crystal  case  functional  remark  shortest bond length Al-Al [Å]  longest bond length Al-Al [Å]  bond length Al-O (to the adsorbate) [Å]
clean (111) surface of aluminum  surface Al atom (bonded to 9 Al, and to O of the adsorbate; 0.2 Å above the adsorbate-free surface's top heavy atom) beside the adsorbed product of the step AlMe2(OiPr) → AlMe(OiPr)* + Me*, adsorbed at a surface density of 0.91 × 10¹⁴ per cm²  r2SCAN+rVV10  the product may have lower forms  2.78  3.00  1.89